Relaxed structures from a DFT study of Ti at the coincidence interface of Cu(111) with two sheets of graphene

They can include metastable forms and reference structures, such as a clean host or a free molecule. Learned potentials proposed many of the starting structures, and made any amorphous part.

A slab (C52Cu83Ti, net moment 0.8 μB), relaxed in r2SCAN+rVV10 with the first 38 atoms held:
136
Lattice="7.5521 4.3602 0 -7.5521 4.3602 0 0 0 31.86" pbc="T T F"
C -0.976 0.972 9.832
C 1.734 1.643 9.83
C 3.09 1.979 9.83
C -0.589 2.314 9.825
C 0.766 2.649 9.824
C -2.912 2.985 9.829
C -1.557 3.321 9.824
C 3.477 3.32 9.829
C -5.236 3.655 9.83
C 4.833 3.656 9.832
C -3.881 3.991 9.83
C 1.154 3.991 9.818
C 2.509 4.326 9.824
C -6.204 4.662 9.83
C -1.17 4.662 9.818
C 0.186 4.997 9.815
C 5.22 4.997 9.832
C -3.493 5.333 9.83
C -2.138 5.668 9.824
C 2.897 5.668 9.825
C 4.252 6.003 9.832
C 0.573 6.339 9.818
C 1.929 6.674 9.824
C -1.75 7.01 9.825
C -0.395 7.345 9.824
C -0.008 8.686 9.829
Cu -1.072 1.363 13.087
Cu 1.446 1.365 13.088
Cu -4.851 3.544 13.088
Cu -2.331 3.541 13.09
Cu 0.188 3.544 13.093
Cu 2.705 3.545 13.09
Cu 5.219 3.543 13.087
Cu -3.59 5.722 13.088
Cu -1.074 5.722 13.093
Cu 1.443 5.726 13.093
Cu 3.962 5.725 13.087
Cu 0.183 7.905 13.09
C 0.35 1.32 6.468
C 1.706 1.656 6.468
C -1.973 1.991 6.468
C -0.618 2.326 6.468
C -4.297 2.662 6.468
C -2.942 2.997 6.468
C 2.093 2.997 6.468
C 3.449 3.333 6.468
C -5.265 3.668 6.468
C -0.231 3.668 6.467
C 1.125 4.003 6.467
C 6.16 4.003 6.468
C -2.554 4.339 6.468
C 7.515 4.339 6.468
C -1.199 4.674 6.467
C 3.836 4.674 6.468
C -4.878 5.01 6.468
C 5.192 5.01 6.469
C -3.522 5.345 6.468
C 1.512 5.345 6.467
C 2.868 5.68 6.468
C -0.811 6.016 6.467
C 0.544 6.351 6.467
C -3.135 6.686 6.468
C -1.78 7.022 6.468
C 0.931 7.693 6.468
Cu 0.186 0.637 15.126
Cu -3.592 2.817 15.124
Cu -1.075 2.816 15.126
Cu 1.443 2.816 15.128
Cu 3.962 2.817 15.125
Cu -4.849 4.998 15.126
Cu -2.334 4.997 15.127
Cu 0.184 4.996 15.13
Cu 2.703 4.997 15.126
Cu 5.22 4.997 15.123
Cu -1.073 7.177 15.127
Cu 1.444 7.178 15.127
Cu -2.329 2.093 17.177
Cu 0.188 2.093 17.177
Cu 2.708 2.095 17.177
Cu -6.102 4.273 17.176
Cu -3.586 4.272 17.176
Cu -1.071 4.272 17.178
Cu 1.45 4.274 17.177
Cu 3.966 4.274 17.177
Cu 6.482 4.274 17.176
Cu -2.327 6.455 17.176
Cu 0.191 6.453 17.177
Cu 2.708 6.453 17.177
Cu -1.069 1.368 19.235
Cu 1.45 1.367 19.231
Cu -4.845 3.547 19.235
Cu -2.326 3.546 19.235
Cu 0.194 3.549 19.23
Cu 2.71 3.547 19.236
Cu 5.225 3.547 19.235
Cu -3.585 5.725 19.229
Cu -1.068 5.728 19.231
Cu 1.451 5.729 19.236
Cu 3.967 5.727 19.237
Cu 0.189 7.909 19.229
Cu 0.187 0.643 21.288
Cu -3.586 2.82 21.293
Cu -1.064 2.823 21.291
Cu 1.453 2.822 21.289
Cu 3.967 2.815 21.291
Cu -4.844 4.997 21.289
Cu -2.326 4.996 21.289
Cu 0.194 5.003 21.289
Cu 2.708 5.001 21.293
Cu 5.225 5 21.292
Cu -1.071 7.182 21.289
Cu 1.445 7.184 21.291
Cu 0.201 2.103 23.341
Cu 2.713 2.084 23.34
Cu -6.111 4.278 23.339
Cu -3.582 4.267 23.343
Cu -1.055 4.279 23.341
Cu 1.459 4.28 23.345
Cu 6.48 4.28 23.343
Cu -2.327 6.445 23.339
Cu 0.185 6.464 23.34
Cu -2.328 2.093 23.357
Cu 3.969 4.28 23.357
Cu 2.715 6.453 23.357
Cu -1.026 1.366 25.393
Cu 1.451 1.369 25.395
Cu 0.193 3.548 25.402
Cu 2.69 3.515 25.392
Cu 5.25 3.514 25.39
Cu -4.86 3.586 25.39
Cu -2.307 3.585 25.393
Cu -3.583 5.73 25.401
Cu -1.065 5.728 25.395
Cu 1.412 5.728 25.392
Cu 0.194 7.909 25.401
Ti 3.97 5.729 25.575

A slab (C52Cu84Ti, net moment 3.4 μB), relaxed in r2SCAN+rVV10 with the first 38 atoms held:
137
Lattice="7.5521 4.3602 0 -7.5521 4.3602 0 0 0 31.86" pbc="T T F"
C -0.976 0.972 9.832
C 1.734 1.643 9.83
C 3.09 1.979 9.83
C -0.589 2.314 9.825
C 0.766 2.649 9.824
C -2.912 2.985 9.829
C -1.557 3.321 9.824
C 3.477 3.32 9.829
C -5.236 3.655 9.83
C 4.833 3.656 9.832
C -3.881 3.991 9.83
C 1.154 3.991 9.818
C 2.509 4.326 9.824
C -6.204 4.662 9.83
C -1.17 4.662 9.818
C 0.186 4.997 9.815
C 5.22 4.997 9.832
C -3.493 5.333 9.83
C -2.138 5.668 9.824
C 2.897 5.668 9.825
C 4.252 6.003 9.832
C 0.573 6.339 9.818
C 1.929 6.674 9.824
C -1.75 7.01 9.825
C -0.395 7.345 9.824
C -0.008 8.686 9.829
Cu -1.072 1.363 13.087
Cu 1.446 1.365 13.088
Cu -4.851 3.544 13.088
Cu -2.331 3.541 13.09
Cu 0.188 3.544 13.093
Cu 2.705 3.545 13.09
Cu 5.219 3.543 13.087
Cu -3.59 5.722 13.088
Cu -1.074 5.722 13.093
Cu 1.443 5.726 13.093
Cu 3.962 5.725 13.087
Cu 0.183 7.905 13.09
Ti -0.936 0.96 4.586
C 0.429 1.298 6.508
C 1.787 1.634 6.488
C -1.909 1.974 6.507
C -0.545 2.31 6.5
C -4.228 2.639 6.484
C -2.878 2.981 6.488
C 2.165 2.974 6.484
C 3.517 3.309 6.484
C -5.194 3.643 6.483
C -0.157 3.654 6.481
C 1.196 3.981 6.48
C 6.227 3.971 6.508
C -2.485 4.317 6.485
C 3.896 4.648 6.484
C -1.128 4.652 6.482
C -4.805 4.986 6.486
C 5.254 4.984 6.502
C -3.452 5.321 6.484
C 1.583 5.321 6.477
C 2.936 5.656 6.481
C -0.742 5.99 6.482
C 0.616 6.326 6.479
C -3.066 6.661 6.486
C -1.713 6.988 6.488
C 1.009 7.661 6.482
C 0.039 8.669 6.5
Cu 0.185 0.637 15.126
Cu -3.592 2.816 15.126
Cu -1.074 2.816 15.127
Cu 1.445 2.817 15.128
Cu 3.961 2.816 15.126
Cu -4.85 4.997 15.126
Cu -2.333 4.996 15.128
Cu 0.185 4.997 15.13
Cu 2.703 4.997 15.127
Cu 5.22 4.997 15.125
Cu -1.074 7.177 15.127
Cu 1.443 7.178 15.128
Cu -2.328 2.093 17.177
Cu 0.19 2.093 17.178
Cu 2.708 2.093 17.177
Cu -6.104 4.274 17.177
Cu -3.587 4.273 17.177
Cu -1.069 4.273 17.178
Cu 1.449 4.273 17.178
Cu 3.966 4.273 17.177
Cu 6.483 4.274 17.177
Cu -2.328 6.453 17.177
Cu 0.19 6.453 17.178
Cu 2.707 6.453 17.177
Cu -1.07 1.366 19.234
Cu 1.448 1.366 19.234
Cu -4.846 3.546 19.234
Cu -2.329 3.546 19.234
Cu 0.189 3.546 19.235
Cu 2.707 3.546 19.234
Cu 5.224 3.546 19.234
Cu -3.587 5.726 19.234
Cu -1.07 5.726 19.235
Cu 1.448 5.726 19.235
Cu 3.965 5.726 19.234
Cu 0.189 7.906 19.234
Cu 0.189 0.639 21.291
Cu -3.587 2.819 21.291
Cu -1.07 2.819 21.292
Cu 1.448 2.819 21.292
Cu 3.965 2.819 21.291
Cu -4.846 4.999 21.292
Cu -2.329 4.999 21.292
Cu 0.189 4.999 21.292
Cu 2.706 4.999 21.292
Cu 5.224 4.999 21.291
Cu -1.07 7.179 21.292
Cu 1.447 7.179 21.292
Cu -2.324 2.095 23.343
Cu 0.194 2.095 23.343
Cu 2.711 2.095 23.343
Cu -6.1 4.275 23.343
Cu -3.582 4.275 23.343
Cu -1.065 4.275 23.343
Cu 1.452 4.275 23.343
Cu 3.97 4.275 23.343
Cu 6.487 4.275 23.343
Cu -2.324 6.455 23.343
Cu 0.194 6.455 23.343
Cu 2.711 6.455 23.343
Cu -1.066 1.368 25.381
Cu 1.451 1.368 25.381
Cu -4.842 3.548 25.382
Cu -2.325 3.548 25.382
Cu 0.193 3.548 25.382
Cu 2.71 3.548 25.381
Cu 5.227 3.548 25.381
Cu -3.583 5.728 25.381
Cu -1.066 5.728 25.382
Cu 1.451 5.728 25.382
Cu 3.969 5.728 25.381
Cu 0.193 7.908 25.381
